First-principles data

Within r²SCAN, Ti2TaAl3 (Cmmm) (remark: without LO-TO splitting) is found to have an ω_max(Γ) of 326 cm⁻¹. In4SbBi3 (P-43m) was studied in HSE06 (remark: without LO-TO splitting), where its ω_max(Γ) equals 162 cm⁻¹. monoclinic LiHSe (Cc, #9) (-0.8% uniaxial strain along [001]) was studied in PBEsol (remark: without LO-TO splitting), where its ω_max(Γ) equals 2229 cm⁻¹. Within PET-OMat-S (machine-learned potential), orthorhombic HfZr2CN2 (Immm, #71) (remark: without LO-TO splitting) is found to have an ω_max(Γ) of 581 cm⁻¹. tetragonal CsAgH2I4 (I422, #97) was studied in LDA (remark: without LO-TO splitting), where its ω_max(Γ) equals 950 cm⁻¹. tetragonal Mg4InSn (P4/mmm, #123) was studied in PBEsol (remark: without LO-TO splitting), where its ω_max(Γ) equals 232 cm⁻¹. cubic Sr6AlFeO2 (Fm-3m, #225) (-1.5% uniaxial strain along [111]) was studied in MACE-MPA-0 (machine-learned potential) (remark: without LO-TO splitting), where its ω_max(Γ) equals 257 cm⁻¹. Within Stillinger-Weber (force field), Cd8S5Te3 (P3m1) (remark: without LO-TO splitting) is found to have an ω_max(Γ) of 364 cm⁻¹. Within r²SCAN+D3(BJ), TiSe2 (P63mc) (-0.8% biaxial strain in the (0001) plane) (remark: without LO-TO splitting) is found to have an ω_max(Γ) of 325 cm⁻¹. tetragonal HfTi2Al4 (I4/mmm, #139) was studied in HSE06 (remark: without LO-TO splitting), where its ω_max(Γ) equals 422 cm⁻¹. Within CHGNet 0.3.0 (machine-learned potential), orthorhombic W2AuPd3 (Pmm2, #25) (+2.4% uniaxial strain along [001], other dimensions held) (remark: without LO-TO splitting) is found to have an ω_max(Γ) of 149 cm⁻¹. trigonal In3Al3NP5 (P3m1, #156) was studied in CHGNet 0.3.0 (machine-learned potential) (remark: without LO-TO splitting), where its ω_max(Γ) equals 358 cm⁻¹. Within r²SCAN, ZrPd2Mg (Fm-3m) (remark: without LO-TO splitting) is found to have an ω_max(Γ) of 261 cm⁻¹. orthorhombic MnFeInGa (Pmmm, #47) (-2% biaxial strain in the (010) plane) was studied in r²SCAN (remark: without LO-TO splitting), where its ω_max(Γ) equals 236 cm⁻¹. tetragonal Fe5Ni (P4/mmm, #123) was studied in HISS (remark: not the ground state; doubtful: the run may have ended in a false, metastable or unconverged electronic or spin state; without LO-TO splitting), where its ω_max(Γ) equals 283 cm⁻¹. cubic RaHfO3 (Pm-3m, #221) was studied in r²SCAN+D3(BJ)-ATM (remark: without LO-TO splitting), where its ω_max(Γ) equals 481 cm⁻¹.